DFT results

formula & method & remark & work function of the metal surface exposed by separating the interface [eV] \\
\hline
largely disordered BaTi deposited on amorphous Al2O3, with 7 interfacial O atoms per nm² & r2SCAN & a learned potential made the glass & 2.565 \\